Computed values

With r2SCAN, we obtain for monoclinic K₃SnF₇ (space group Cm, #8) a m*_DOS (electrons) of 0.71 mₑ, a 300 K effective density of conduction-band states N_C of 1.5e+19 cm^-3, an energy separation to the next conduction band of 3.25 eV, an effective mass (holes) of 17 mₑ, a density of states effective mass of holes of 19 mₑ and a 300 K effective density of valence-band states N_V of 2.1e+21 cm^-3.

Calculations on Fr2TeBr4Cl2 (space group I4/mmm) with r2SCAN+rVV10 yield a m*_DOS (electrons) of 1.3 mₑ, a 300 K effective density of conduction-band states N_C of 3.9e+19 cm^-3, an energy separation to the next conduction band of 0.93 eV, an effective mass (holes) of 1.5 mₑ, a density of states effective mass of holes of 3.4 mₑ and a 300 K effective density of valence-band states N_V of 1.6e+20 cm^-3.

With r2SCAN+rVV10, we obtain for trigonal MoSeS (space group P3̄m1, #164) a m*_DOS (electrons) of 2.2 mₑ, a 300 K effective density of conduction-band states N_C of 8e+19 cm^-3, an energy separation to the next conduction band of 0.53 eV, an effective mass (holes) of 1.0 mₑ, a density of states effective mass of holes of 1.0 mₑ and a 300 K effective density of valence-band states N_V of 2.7e+19 cm^-3.

With r2SCAN, we obtain for NZP-type BaTi₄(PO₄)₆ a m*_DOS (electrons) of 18 mₑ, a 300 K effective density of conduction-band states N_C of 1.9e+21 cm^-3, an energy separation to the next conduction band of 0.00 eV, an effective mass (holes) of 16 mₑ, a density of states effective mass of holes of 20 mₑ and a 300 K effective density of valence-band states N_V of 2.2e+21 cm^-3.

With r2SCAN+rVV10, we obtain for triclinic PdPaF₆ (space group P1̄, #2) a m*_DOS (electrons) of 12 mₑ, a 300 K effective density of conduction-band states N_C of 1.1e+21 cm^-3, an E(next same-spin CB) − E(lowest CB) of 0.22 eV, an opposite-spin CB edge relative to the overall CB minimum of 0.03 eV, a density of states effective mass of holes of 22 mₑ and a 300 K effective density of valence-band states N_V of 2.6e+21 cm^-3.

With r2SCAN+rVV10, we obtain for rhombohedral C₂₁H₃₀CuF₆Sb (space group R3, #146) a m*_DOS (electrons) of 2.8 mₑ, a 300 K effective density of conduction-band states N_C of 1.1e+20 cm^-3, an energy separation to the next conduction band of 0.79 eV, an effective mass (holes) of 8.5 mₑ, a density of states effective mass of holes of 9.6 mₑ and a 300 K effective density of valence-band states N_V of 7.5e+20 cm^-3.

Calculations on orthorhombic KPbInF₆ (space group Imma, #74) with r2SCAN yield a m*_DOS (electrons) of 1.0 mₑ, a 300 K effective density of conduction-band states N_C of 2.6e+19 cm^-3, an energy separation to the next conduction band of 1.16 eV, an effective mass (holes) of 3.5 mₑ, a density of states effective mass of holes of 7.9 mₑ and a 300 K effective density of valence-band states N_V of 5.6e+20 cm^-3.

Calculations on monoclinic Cs₃Ce₂DyS₆ (space group C2/m, #12) with r2SCAN+rVV10 yield a m*_DOS (electrons) of 0.86 mₑ, a 300 K effective density of conduction-band states N_C of 2e+19 cm^-3, an E(next same-spin CB) − E(lowest CB) of 0.25 eV, an opposite-spin CB edge relative to the overall CB minimum of 0.09 eV, a density of states effective mass of holes of 14 mₑ and a 300 K effective density of valence-band states N_V of 1.3e+21 cm^-3.

With r2SCAN+U, we obtain for monoclinic Na₂LiCrF₆ (space group P2₁/c, #14) a m*_DOS (electrons) of 12 mₑ, a 300 K effective density of conduction-band states N_C of 1e+21 cm^-3, an E(next same-spin CB) − E(lowest CB) of 0.00 eV, an opposite-spin CB edge relative to the overall CB minimum of 0.77 eV, an effective mass (holes) of 11 mₑ and a density of states effective mass of holes of 8.1 mₑ.

Calculations on rhombohedral Ag₃Bi₃ZrS₈ (space group R3̄m, #166) with r2SCAN yield a m*_DOS (electrons) of 0.78 mₑ, a 300 K effective density of conduction-band states N_C of 1.7e+19 cm^-3, an energy separation to the next conduction band of 0.15 eV, an effective mass (holes) of 0.28 mₑ, a density of states effective mass of holes of 0.79 mₑ and a 300 K effective density of valence-band states N_V of 1.8e+19 cm^-3.

With r2SCAN, we obtain for monoclinic SrVF₇ (space group P2₁/m, #11) a m*_DOS (electrons) of 26 mₑ, a 300 K effective density of conduction-band states N_C of 3.4e+21 cm^-3, an energy separation to the next conduction band of 0.00 eV, an effective mass (holes) of 6.0 mₑ, a density of states effective mass of holes of 5.7 mₑ and a 300 K effective density of valence-band states N_V of 3.4e+20 cm^-3.

With r2SCAN, we obtain for monoclinic K₃GdF₆ (space group P2₁/c, #14) a m*_DOS (electrons) of 31 mₑ, a 300 K effective density of conduction-band states N_C of 4.3e+21 cm^-3, an E(next same-spin CB) − E(lowest CB) of 0.00 eV, an opposite-spin CB edge relative to the overall CB minimum of 0.13 eV, a density of states effective mass of holes of 21 mₑ and a 300 K effective density of valence-band states N_V of 2.4e+21 cm^-3.

With r2SCAN, we obtain for SrEu(CN2)Cl2 (space group Cm) a m*_DOS (electrons) of 0.40 mₑ, a 300 K effective density of conduction-band states N_C of 6.3e+18 cm^-3, an E(next same-spin CB) − E(lowest CB) of 0.33 eV, an opposite-spin CB edge relative to the overall CB minimum of 0.18 eV, a density of states effective mass of holes of 19 mₑ and a 300 K effective density of valence-band states N_V of 2.1e+21 cm^-3.

With r2SCAN+rVV10, we obtain for monoclinic Cs₃PmTm₂Te₆ (space group C2/m, #12) a m*_DOS (electrons) of 1.2 mₑ, a 300 K effective density of conduction-band states N_C of 3.3e+19 cm^-3, an energy separation to the next conduction band of 0.28 eV, an effective mass (holes) of 0.53 mₑ, a density of states effective mass of holes of 1.1 mₑ and a 300 K effective density of valence-band states N_V of 2.7e+19 cm^-3.

Calculations on triclinic RbUI₂Br₈ (space group P1̄, #2) with r2SCAN+rVV10 yield a m*_DOS (electrons) of 4.2 mₑ, a 300 K effective density of conduction-band states N_C of 2.2e+20 cm^-3, an E(next same-spin CB) − E(lowest CB) of 0.09 eV, an effective mass (holes) of 8.3 mₑ, a density of states effective mass of holes of 11 mₑ and a 300 K effective density of valence-band states N_V of 8.6e+20 cm^-3.

Calculations on MgGaCrO4 (space group P4122) with r2SCAN+U yield a m*_DOS (electrons) of 3.4 mₑ, a 300 K effective density of conduction-band states N_C of 1.5e+20 cm^-3, an E(next same-spin CB) − E(lowest CB) of 0.00 eV, an effective mass (holes) of 24 mₑ, a density of states effective mass of holes of 25 mₑ and a 300 K effective density of valence-band states N_V of 3.1e+21 cm^-3.